compound & symmetry & case & method & remark & result \\
\hline
α-quartz SiO2 & P3221 & Au on Si's site, charge 0, spin 1/2, about C1 symmetry, nucleus: Si with 4 O at 1.60 to 1.65 Å, 1.65 Å from the atom with the most spin & HSE06 & the isotropic part lacks core polarization & Si-29 contact hyperfine constant 15.3 MHz; ²⁹Si dipolar hyperfine coupling T (A∥ = a_iso + 2T) -0.45 MHz \\
hydrogen-passivated silicon (111) surface outside the reaction site & - & reaction SiHCl3(g) → SiCl3* + H* (dissociative adsorption) at two neighbouring top atoms (bare Si and bare Si), A = 1.15 nm² per surface cell & transition-state theory on rev-vdW-DF2//r2SCAN+rVV10 & r2SCAN+rVV10 missed its lab check on barriers & log10 r (r in s⁻¹ per free site), from the gas phase at 1 Torr and 400 °C 4.2; log10 r (r in s⁻¹ per free site), from the gas phase at 1 Torr and 600 °C 3.7; log10 r (r in s⁻¹ per free site), from the gas phase at 1 Torr and 800 °C 3.5; log10 r (r in s⁻¹ per free site), from the gas phase at 1 Torr and 1000 °C 3.3 \\
cleavage of adsorbed CCC into C2* and C* at the IrSi(011) surface terminated by Si atoms (Miller indices for b < a < c) & - & - & rev-vdW-DF2 & not checked against measurements & reaction energy with each species adsorbed separately 0.92 eV \\
*CHCHC(CHC)CHC → *CCHC(CHC)CHC + *H over Ni(111) & - & - & RPBE//rev-vdW-DF2 & not checked against measurements & reaction energy with each species adsorbed separately 0.06 eV \\